Calculated properties

r2SCAN run on As vacancy with 2 added F near the interface of Al2O3 on As-terminated GaAs(001), 0.7 Å deep in GaAs, interface 1, top As-terminated GaAs(001)/Al2O3 interface (remark: one site in one model; includes a wider rearrangement of the stack; the defect moves or rebonds away from this site; the same calculation in HSE06 missed its lab check) finished: Et − Ev (+1/-1), GaAs = 0.68 eV
r2SCAN run on a-InGaO (In:Ga = 1:5), O atom (bonded to 1 In and 2 Ga; 3.37 Å from the defect) at interstitial H (charge +1; as a hydroxyl; nearest metals Ga at 2.4 Å, Ga at 2.5 Å, Ga at 2.6 Å, Ga at 3.0 Å and Ga at 3.4 Å) (remark: not checked against measurements; a learned potential made the glass; without the cell's charged background, about 0.2 eV higher per unit of positive charge; with the core hole its sign may differ) finished: initial-state chemical shift of the O 1s binding energy from its mean in the defect-free film = 0.14 eV, initial-state ΔBE(O 1s) vs. the same atom without the defect = 0.16 eV
r2SCAN run on SiC (No. 216), W substituting for Si at the Si core of a 90° Shockley partial, Burgers vector 1/6⟨112⟩, line along ⟨110⟩, glide plane (111), core structure: glide set, with the double-period reconstruction, one defect per 12.3 Å of line finished: nearest-neighbor distance of W at the dislocation core, charge state +1 = 2.00 Å, Löwdin Q(W), core site, charge state +1 = 1.18 e, Hirshfeld-projected atomic moment of tungsten at the dislocation core for defect charge +1 = 0.68 μB, distance r from the core center, most stable site, charge state +1 = 1.9 Å, percentage excess in Voronoi volume, in the pristine core, at its preferred site in charge state +1 = 9.2 %
r²SCAN+rVV10 run on VN(001)/P4mm-KNbO3(001)/VN(001) capacitor under short-circuit boundary conditions, 16 cation planes thick, ending in NbO2 below and KO above, rock-salt VN strained to fit the film, started as one domain, polarized away from the top interface, planes counted from the interface that the polarization points away from (remark: not checked against measurements) finished: out-of-plane polar displacement of cations relative to anions in cation layer 1 = 0.50 Å, out-of-plane polar displacement of cations relative to anions in cation layer 2 = 0.26 Å, out-of-plane polar displacement of cations relative to anions in cation layer 3 = 0.17 Å, out-of-plane polar displacement of cations relative to anions in cation layer 4 = 0.21 Å, out-of-plane polar displacement of cations relative to anions in cation layer 5 = 0.12 Å, out-of-plane polar displacement of cations relative to anions in cation layer 6 = 0.18 Å
HSE06 run on oxygen vacancy in amorphous In–Ga–O (In:Ga = 1:2), averaged over 5 sites with 3 Ga neighbours around the O site, EF at the CBM, relative to ½O2 (remark: a learned potential made the glass; not checked against measurements) finished: formation energy in charge state +2 = 3.82 eV
transition-state theory on HSE06-D3(BJ)//r²SCAN+rVV10 with a ωB97M-V cluster correction run on a-SiO2 slab with a surface OH concentration of 4.1 per nm², reaction O-H* + O-InEt2* → (O)2InEt* + C2H6 (later ligand exchange; following O-H* + InEt3 → O-InEt2* + C2H6; the grafted In is bonded to one O and one OH of the surface), in-plane supercell area of 1.45 nm² (remark: r2SCAN+rVV10 missed its lab check on barriers; one patch of a glass that a learned potential made) finished: decadic logarithm of the unimolecular rate constant in s⁻¹ for barrier crossing at 100 °C = -4.4, decadic logarithm of the unimolecular rate constant in s⁻¹ for barrier crossing at 200 °C = -0.7, decadic logarithm of the unimolecular rate constant in s⁻¹ for barrier crossing at 300 °C = 1.8, decadic logarithm of the unimolecular rate constant in s⁻¹ for barrier crossing at 400 °C = 3.5
LAK on r²SCAN geometries run on amorphous Ga-Zn oxide (Ga:Zn = 1:1), Ga atom (bonded to 5 O at 1.83 to 2.19 Å), defect-free, quenched sample 4 (remark: such values missed their lab check; a learned potential made the glass) finished: ⁷¹Ga C_Q = -17.5 MHz
rev-vdW-DF2 run on RhCl(CO)2 adsorbed on Rh(211) precovered with 7.5 O per nm², 1.07 nm² cell (remark: this method missed its lab check on clean surfaces; the layer rearranges into a higher form than its reference, and a lower one may exist) finished: adsorption energy ΔE_ads (exothermic negative) = -2.85 eV
r²SCAN+rVV10 with HSE06 band edges run on rocksalt PbSe (No. 225), interstitial phosphorus (remark: a lower state may be missing; such peaks were too low in GaN; this method missed its lab check on levels) finished: PL peak position for radiative electron capture by the 0 charge state = 0.25 eV
r²SCAN on HSE06 geometries run on wurtzite GaN (No. 186), strontium atom occupying a gallium lattice site, q = +1, S = 1, approx. Cs point group finished: integrated spin density summed over all Ga sites = -0.05 electrons, integrated spin density summed over all N sites = 1.96 electrons, integrated spin density summed over all Sr sites = 0.09 electrons
LAK on r²SCAN geometries run on amorphous In-Ga-Zn oxide (In:Ga:Zn = 3:1:2), In atom (bonded to 6 O; 3.92 Å from the defect) at an O vacancy holding one H (charge +1; as H on metal; the missing O was bonded to 1 In and 2 Zn; nearest metals Zn at 1.9 Å, Zn at 2.0 Å, In at 2.1 Å, In at 3.3 Å and Ga at 3.4 Å) (remark: such values missed their lab check, which had only other elements; a learned potential made the glass) finished: nuclear quadrupole interaction constant C_Q(¹¹⁵In) = 279 MHz
DD-PBE0 on HSE06 geometries run on monoclinic HfO2 (No. 14), tungsten–lanthanum defect pair (W_Hf–La_Hf), charge -1, spin 1, about C1 symmetry, nucleus: Hf with 7 O at 1.98 to 2.35 Å, 3.46 Å from the atom with the most spin (remark: hardly checked against measurements for such a metal; the isotropic part lacks core polarization) finished: ¹⁷⁷Hf Fermi contact hyperfine interaction = 5.18 MHz, axial part (A∥ − A_iso)/2 of the ¹⁷⁷Hf hyperfine tensor = 0.44 MHz
LDA run on Ca/Hf co-substituted wurtzite AlN with cation-site fractions of 8.33% Ca and 8.33% Hf, (0001) film, in-plane biaxial strain +1%, a single quasi-random Al40Ca4Hf4N48 configuration, best (lowest) unconstrained path found for reversing P in 48 f.u. (remark: not checked against measurements) finished: barrier height for polarization switching = 68.4 meV per formula unit
r2SCAN run on amorphous In-Ga-Zn oxide (In:Ga:Zn = 2:3:1), O atom (bonded to 3 Ga; 3.16 Å from the defect) at an O vacancy (charge +2; the missing O was bonded to 1 In and 2 Ga; nearest metals In at 2.0 Å, Ga at 2.3 Å, Ga at 2.5 Å, Ga at 3.5 Å and Ga at 3.7 Å) (remark: such values missed their lab check; a learned potential made the glass; includes a lasting rearrangement of the glass) finished: ¹⁷O quadrupole coupling C_Q (eQV_zz/h) = 5.30 MHz, electric field gradient asymmetry parameter = 0.37
r²SCAN+rVV10 run on orthorhombic Pca2_1 Hf0.5Zr0.5O2:La (6.25% of cation sites) with compensating vacancies on 1.56% and additional uncompensated vacancies on 1.56% of the O sites, zero stress, single Hf15Zr15La2O62 SQS, homogeneous polarization switching via Pbcm, O ions crossing the cation planes (remark: an electronic state is unsure) finished: mean displacement of the anion sublattice relative to the cation sublattice = 0.680 Å, path-averaged effective charge of an anion = -2.24 e
HSE06 run on zincite (ZnO), rhodium atom occupying a zinc lattice site, charge 0, spin 3/2, about C3v symmetry, nucleus: O with 4 Zn at 1.97 to 1.99 Å, 3.21 Å from the atom with the most spin finished: smallest-magnitude principal value of the ¹⁷O hyperfine tensor = -1.22 MHz, ¹⁷O A-tensor eigenvalue of intermediate magnitude = -1.22 MHz, ¹⁷O A-tensor eigenvalue of largest magnitude = -2.92 MHz, core-polarization contribution to the ¹⁷O isotropic hyperfine coupling constant = 0.19 MHz